DFT results

- ZnN (#216): SevenNet-0 (machine-learned potential) G_H 31.91 GPa, Young's modulus (Voigt–Reuss–Hill average) 88.49 GPa, stiffness matrix element C11 154.8 GPa, stiffness matrix element C12 117.5 GPa, stiffness matrix element C44 45.75 GPa, Poisson's ratio ν_H in the Hill approximation 0.387
- Y3Ru2Al (#123): PET-OMat-S (machine-learned potential) G_H 35.68 GPa, Young's modulus (Voigt–Reuss–Hill average) 93.81 GPa, stiffness matrix element C11 144.1 GPa, stiffness matrix element C12 63.67 GPa, stiffness matrix element C13 62.96 GPa, stiffness matrix element C33 102.7 GPa
- Ca8BiPTe4Br2 (C222): PET-OMat-S (machine-learned potential) G_H 22.13 GPa, Young's modulus (Voigt–Reuss–Hill average) 54.86 GPa, Poisson's ratio ν_H in the Hill approximation 0.239, longitudinal sound speed in the polycrystalline material 3.975 km/s, polycrystalline transverse sound velocity 2.326 km/s, Θ_D (elastic) 243.9 K
- Hf2RhHg3 (#99): PET-MAD-S 1.6 (machine-learned potential) G_H 28.67 GPa, Young's modulus (Voigt–Reuss–Hill average) 78.73 GPa, stiffness matrix element C11 139.6 GPa, stiffness matrix element C12 81.21 GPa, stiffness matrix element C13 96.20 GPa, stiffness matrix element C33 109.5 GPa